DFT results

compound; symmetry; system; functional; result; measured
wurtzite zinc oxide; P6₃mc, No. 186; +2.25% uniaxial strain along [0001], other dimensions held; MACE-MPA-0 (machine-learned potential); lowest q = 0 optical phonon frequency ν_opt (minus sign if imaginary) 93.07 cm-1; -
TiTaNb₂; P4mm, No. 99; on the lattice of TiTaW2; GGA-PBEsol; "ρλ perpendicular to the c-axis 4.170 10⁻¹⁶ Ω m²; (ρλ)_c 5.500 10⁻¹⁶ Ω m²"; -
AlBP₂; P4̄m2, No. 115; -; PBEsol on HSE06 bands + spin-orbit coupling; "μn (directional avg., T = 300 K) 248.7 cm²/Vs; basal-plane component of the electron mobility tensor at 300 K 219.0 cm²/Vs; μn (∥ c, T = 300 K) 308.0 cm²/Vs; mean mobility of electrons parallel to the strained plane at T = 300 K 263.5 cm²/Vs; electron drift mobility at 300 K, perpendicular to the strain plane 219.0 cm²/Vs; directionally averaged hole mobility at 300 K 399.6 cm²/Vs"; -
AlH₃ (aluminum hydride); R3̄c, No. 167; -1% biaxial strain in the (10-10) plane; PBEsol on HSE06 bands + spin-orbit coupling; "μn (directional avg., T = 300 K) 612.6 cm²/Vs; mean mobility of electrons parallel to the strained plane at T = 300 K 703.8 cm²/Vs; electron drift mobility at 300 K, perpendicular to the strain plane 430.3 cm²/Vs; directionally averaged hole mobility at 300 K 19.48 cm²/Vs; average hole mobility in the strained plane at 300 K 23.56 cm²/Vs; μh,⊥ (⊥ to strained plane, T = 300 K) 11.34 cm²/Vs"; -
zinc-blende CdSe; F-43m; -0.8% uniaxial strain along [001]; PBEsol on HSE06 bands + spin-orbit coupling; "μn (directional avg., T = 300 K) 751.0 cm²/Vs; longitudinal electron mobility (parallel to stress, 300 K) 751.4 cm²/Vs; average μe perpendicular to the stress direction at T = 300 K 750.7 cm²/Vs; directionally averaged hole mobility at 300 K 50.88 cm²/Vs; longitudinal hole mobility μh (along the stress, T = 300 K) 55.41 cm²/Vs; average μh normal to the stress axis at 300 K 48.61 cm²/Vs"; "unstrained CdSe (zincblende, F-43m): hole mobility = 10 cm²/(V s) (intrinsic); unstrained CdSe (β, F-43m): electron mobility = 500 cm²/(V s) (single crystal, 300 K, largest measured, nearly pure)"
ordered Sc₀.₅Al₀.₅N; P4̄m2, No. 115; -; GW (G0W0 from PBEsol); theoretical band-gap energy 3.20 eV; -
CdBeSSe; R3m, No. 160; -; PET-OMAD-S (machine-learned potential); "elastic constant C44 22.95 GPa; Poisson's ratio νH in the Hill approximation 0.317; longitudinal wave speed cL in a polycrystal 4.625 km s⁻¹; vt (polycrystal) 2.395 km s⁻¹; θD from the mean sound velocity 291.0 K"; -
BeZnS₂; P3m1, No. 156; -; WC; volume per atom 16.7 Å³ per atom; -